| crystal | system | method | remark | lowest segregation energy, referenced to a substitutional site in bulk HfO2 (negative values favour segregation) [eV] |
|---|---|---|---|---|
| F on an O site at the (101) twin boundary of monoclinic HfO2 | charge state +1, single solute atom in a 0.82 nm² boundary cell | GGA-PBEsol | not checked against measurements; no finite-size charge correction | -0.15 |